Computed values

## near-interface V_S–H defect in an a-HfO₂/ML WS₂ stack, d = 1.5 Å from interface 1 into ML WS₂
r²SCAN+rVV10 results
remark: one site in one model; one charge is only metastable; the same calculation in HSE06 missed its lab check
Fermi level at the -2/-3 charge-state crossover, relative to the monolayer WS₂ VBM: 2.52 eV